DFT results

TaNiRuZn (I-4m2) / r2SCAN meta-GGA / number of 5d electrons per tantalum atom in filled states: 4.1 / centroid of the occupied Ta 5d PDOS (EF = 0): -3.08 eV / number of 3d electrons per nickel atom in filled states: 8.8 / centroid of the occupied Ni 3d PDOS (EF = 0): -2.35 eV / number of 4d electrons per ruthenium atom in filled states: 7.6 / centroid of the occupied Ru 4d PDOS (EF = 0): -2.68 eV
cubic PbRb4S12U3 (Im-3m) / r2SCAN+rVV10 / number of 5f electrons per uranium atom in filled states: 2.8 / centroid of the occupied U 5f PDOS (E_VBM = 0): -1.55 eV / number of 3p electrons per sulfur atom in filled states: 4.4 / centroid of the occupied S 3p PDOS (E_VBM = 0): -2.03 eV
orthorhombic Ag3AlCa4 (Pmm2) / r2SCAN meta-GGA / number of 4d electrons per silver atom in filled states: 9.9 / centroid of the occupied Ag 4d PDOS (EF = 0): -5.14 eV / number of 3p electrons per aluminum atom in filled states: 3.1 / centroid of the occupied Al 3p PDOS (EF = 0): -1.50 eV
triclinic C28H30N4O2S2 (P-1) / r2SCAN+rVV10 / number of 2p electrons per nitrogen atom in filled states: 3.2 / centroid of the occupied N 2p PDOS (E_VBM = 0): -5.66 eV / number of 3p electrons per sulfur atom in filled states: 4.3 / centroid of the occupied S 3p PDOS (E_VBM = 0): -1.71 eV
Ca2LaMn2O7 (I4/mmm) / r2SCAN+U / number of 2p electrons per oxygen atom in filled states: 5.1 / centroid of the occupied O 2p PDOS (EF = 0): -4.01 eV
cubic CoNiScTi (F-43m) / r2SCAN meta-GGA / number of 3d electrons per scandium atom in filled states: 2.0 / centroid of the occupied Sc 3d PDOS (EF = 0): -2.44 eV / number of 3d electrons per titanium atom in filled states: 2.9 / centroid of the occupied Ti 3d PDOS (EF = 0): -2.12 eV / number of 3d electrons per cobalt atom in filled states: 7.8 / centroid of the occupied Co 3d PDOS (EF = 0): -2.45 eV
monoclinic Al7Co2Mg3 (C2/c) / r2SCAN meta-GGA / number of 3d electrons per cobalt atom in filled states: 8.2 / centroid of the occupied Co 3d PDOS (EF = 0): -1.86 eV / number of 3p electrons per aluminum atom in filled states: 2.5 / centroid of the occupied Al 3p PDOS (EF = 0): -3.53 eV
rhombohedral Nb3O24P6Sc (R3) / r2SCAN meta-GGA / number of 3d electrons per scandium atom in filled states: 1.1 / centroid of the occupied Sc 3d PDOS (E_VBM = 0): -3.14 eV / number of 4d electrons per niobium atom in filled states: 2.5 / centroid of the occupied Nb 4d PDOS (E_VBM = 0): -4.59 eV / number of 3p electrons per phosphorus atom in filled states: 1.0 / centroid of the occupied P 3p PDOS (E_VBM = 0): -5.07 eV
rhombohedral Ag6F12Sn (R-3) / r2SCAN meta-GGA / number of 2p electrons per fluorine atom in filled states: 5.7 / centroid of the occupied F 2p PDOS (EF = 0): -4.39 eV
monoclinic InNi2S3 (Pc) / r2SCAN meta-GGA / number of 3d electrons per nickel atom in filled states: 8.6 / centroid of the occupied Ni 3d PDOS (EF = 0): -2.33 eV / number of 5s electrons per indium atom in filled states: 1.0 / centroid of the occupied In 5s PDOS (EF = 0): -7.30 eV / number of 5p electrons per indium atom in filled states: 1.6 / number of 3p electrons per sulfur atom in filled states: 4.7
orthorhombic O4Rb5Y (Pmmn) / r2SCAN+rVV10 / number of 4p electrons per rubidium atom in filled states: 6.0 / centroid of the occupied Rb 4p PDOS (E_VBM = 0): -10.50 eV / number of 4d electrons per yttrium atom in filled states: 1.5 / centroid of the occupied Y 4d PDOS (E_VBM = 0): -0.96 eV / number of 2p electrons per oxygen atom in filled states: 5.2 / centroid of the occupied O 2p PDOS (E_VBM = 0): -0.61 eV
ScNpO3 (Pnma) / r2SCAN+U / number of 2p electrons per oxygen atom in filled states: 4.9 / centroid of the occupied O 2p PDOS (E_VBM = 0): -4.21 eV
AuMo6Te6 (C2) / r2SCAN+rVV10 / number of 5d electrons per gold atom in filled states: 9.7 / centroid of the occupied Au 5d PDOS (EF = 0): -4.27 eV / number of 4d electrons per molybdenum atom in filled states: 5.2 / centroid of the occupied Mo 4d PDOS (EF = 0): -2.33 eV / number of 5s electrons per tellurium atom in filled states: 1.8 / centroid of the occupied Te 5s PDOS (EF = 0): -11.23 eV
monoclinic AlMo5 (C2/m) / r2SCAN meta-GGA / number of 4d electrons per molybdenum atom in filled states: 5.2 / centroid of the occupied Mo 4d PDOS (EF = 0): -2.53 eV / number of 3p electrons per aluminum atom in filled states: 2.2 / centroid of the occupied Al 3p PDOS (EF = 0): -3.08 eV
tetragonal Co2InTa2 (P4/mbm) / r2SCAN meta-GGA / number of 5p electrons per indium atom in filled states: 2.5 / centroid of the occupied In 5p PDOS (EF = 0): -3.82 eV
orthorhombic Mn2S4Ti (Imma) / r2SCAN meta-GGA / number of 3d electrons per manganese atom in filled states: 5.3 / centroid of the occupied Mn 3d PDOS (EF = 0): -3.06 eV / number of 3d electrons per titanium atom in filled states: 2.5 / centroid of the occupied Ti 3d PDOS (EF = 0): -3.45 eV / number of 3p electrons per sulfur atom in filled states: 4.9 / centroid of the occupied S 3p PDOS (EF = 0): -3.55 eV